According to r2SCAN shifted to the HSE06 gap, Li3Sc2NpS6 (space group C2/m) has a refractive index (589 nm, nearly ⊥ ab plane) of 2.46, a refractive index for 589 nm light polarised at an angle of 15° to the a-axis of 3.12 and a refractive index at 589 nm in a direction 16° from the b axis of 3.04.

According to r2SCAN shifted to the HSE06 gap, PON (space group #9) has a nb(589 nm) of 1.76, a refractive index for 589 nm light polarised at an angle of 23° to the a-axis of 1.80 and a refractive index n for 589 nm light polarised at 15° to the c axis of 1.87.

At the r2SCAN+rVV10 shifted to the HSE06 gap level, K4Tb3ErSe8 (space group #166) shows a refractive index for 589 nm light polarised normal to the c axis of 2.49 and a c-axis refractive index at 589 nm of 2.31.

At the r2SCAN shifted to the HSE06 gap level, AgBiMo2O8 (space group I-4m2) shows a refractive index for 589 nm light polarised normal to the c axis of 2.17 and a c-axis refractive index at 589 nm of 2.33.